{"compound": "SrCaZnIn", "space_group": "F-43m", "system": "(111) facet, Zn termination above Ca", "method": "r²SCAN", "work function [eV]": 3.25}
{"compound": "V9S8", "space_group": "P1", "system": "(001) facet, V2S2 termination above S", "method": "r²SCAN", "work function [eV]": 4.00}